First-principles data

Calculations on a slab model of the monoclinic ZrO<sub>2</sub> (001) surface (P21/c, free-standing, 6 cation layers) (2×1 in-plane supercell, bare slab, 1 Be replacing Zr plus 1 O vacancy in a 54 Å² cell, dopants in the topmost cation layer) with r2SCAN+rVV10 (remark: not checked against measurements) yield an E<sub>sol</sub>(Be) per Be, wurtzite BeO absorbed, monoclinic ZrO<sub>2</sub> expelled of 0.637 eV per Be and a change in vacuum-level discontinuity on dopant incorporation (surface near the dopants minus remote surface) of -0.29 eV.

With LDA on r2SCAN+rVV10 geometries, we obtain for a wurtzite ZnO (0001) slab model (space group P63mc, 7 cation layers, no substrate) (2×2 cell, 2 OH⁻ on the positive face and 2 H⁺ on the negative face, 1 Be substituting Zn per 36 Å² cell, dopants in the middle layers) (remark: not checked against measurements) a solution energy (taking up wurtzite BeO and giving off wurtzite ZnO) of 0.864 eV per Be.